Q: What does r2SCAN meta-GGA give for Co on Al's site in zinc-blende AlP [F-43m]?
A: The d<sub>NN</sub>(Co–P) at q = +1 is 2.23 Å, the off-center displacement of Co (charge state +1) is 0.03 Å, the d<sub>NN</sub>(Co–P) at q = 0 is 2.27 Å, the off-center displacement of Co (charge state 0) is 0.01 Å, the d<sub>NN</sub>(Co–P) at q = -1 is 2.31 Å and the off-center displacement of Co (charge state -1) is 0.02 Å.

Q: What does HSE06 hybrid DFT give for Co<sub>B</sub> in zincblende BP [F-43m, no. 216]?
A: The d<sub>NN</sub>(Co–P) at q = +1 is 2.13 Å, the off-center displacement of Co (charge state +1) is 0.02 Å, the d<sub>NN</sub>(Co–P) at q = 0 is 2.11 Å, the off-center displacement of Co (charge state 0) is 0.01 Å, the d<sub>NN</sub>(Co–P) at q = -1 is 2.11 Å and the off-center displacement of Co (charge state -1) is 0.02 Å.

Q: What does HSE06 hybrid DFT give for Co<sub>Ga</sub> in zincblende GaP?
A: The d<sub>NN</sub>(Co–P) at q = 0 is 2.32 Å, the off-center displacement of Co (charge state 0) is 0.02 Å, the d<sub>NN</sub>(Co–P) at q = -1 is 2.31 Å, the off-center displacement of Co (charge state -1) is 0.03 Å, the d<sub>NN</sub>(Co–P) at q = -2 is 2.26 Å and the off-center displacement of Co (charge state -2) is 0.11 Å.